DFT results

an adlayer of CH3O on Al/Co-terminated CoAl(110), 0.91 nm² cell / optB88-vdW//rev-vdW-DF2 (remark: not checked against measurements; the surface itself rearranges; at best metastable in rev-vdW-DF2) / average formation energy per adsorbate at a coverage of 13.2 nm⁻², relative to gas-phase CH4, H2O and H2 0.74 eV
CH3CH(CH3)NCCHNC(CH3)CH3(a) → CH3CH(CH3)NCCHN(a) + CH3CCH3(a), CoSi(100), Co/Si termination / rev-vdW-DF2 (remark: this method missed its lab check) / intrinsic activation energy of the surface step, from the adsorbed reactant 1.30 eV / transition-state energy relative to the gas-phase reactant -2.34 eV